r2SCAN+rVV10 gives a free-standing (011) film of 8 cation layers cut from non-polar orthorhombic (Pbcn) Hf0.5Zr0.5O2 (indexed on a 4.9 × 5.7 × 5.2 Å cell, Hf and Zr in alternate planes, with 3 H2O taken up on each face per 38 Å² cell) (remark: not checked against measurements) a surface stress σ_s parallel to the 4.95 Å side of the cell (+ tensile, − compressive) of 1.36 N/m, an in-plane surface stress normal to the 4.95 Å lattice vector (positive = tensile) of 1.26 N/m and an abs. shear surface stress (along the 4.95 Å cell axis) of 0.03 N/m.